[PBEsol at r²SCAN's lattice] cubic Y2O3 (space group Ia-3), substitutional Hf on the Y site next to interstitial O (Hf_Y–O_i), charge -1, C1 symmetry, local vibrational mode: the 3rd highest of 3, mostly of atoms other than the defect's O (remark: its lab check passed, but had no case like this; may lie within the host's longitudinal optical band): ω_harm = 604 cm-1
[r²SCAN+rVV10] OH-terminated α-cristobalite SiO2(101) with 4.9 single Si-OH groups per nm², band of the antisymmetric deformation of CH3 bonded to O (4 modes per cell) at the reacting site after the step O-Hf(OMe)3* + H2O → O-Hf(OH)(OMe)2* + MeOH (earlier: Hf(OMe)4 monomer binds at O-H and loses OMe as MeOH), 1.6 nm² cell (remark: such values missed their lab check in r2SCAN+rVV10; the product may have lower forms): intensity-weighted mean harmonic frequency = 1487 cm-1, harmonic frequency with H replaced by D = 1072 cm-1
[r²SCAN+rVV10] amorphous InGaZnO4 with 6.9 OH/nm², band of the bend of OH bonded to Ga (the lower in wavenumber of 2 such; one mode per cell) at the reacting site before the step O-H* + TiCl4 → O-TiCl3* + HCl, 1.2 nm² cell (remark: such values missed their lab check in r2SCAN+rVV10; one small patch, and a learned potential made the glass): harmonic vibrational wavenumber ν̃ = 826 cm-1
[HSE06 at r²SCAN's lattice] 3C-SiC (space group F-43m), vacancy of C next to interstitial H, 3C polytype, charge 0, C2v symmetry, local vibrational mode: the highest of 2, an asymmetric Si-H-Si stretch (remark: rough, as the stretch pulls hard on its neighbours): ω_harm = 1192 cm-1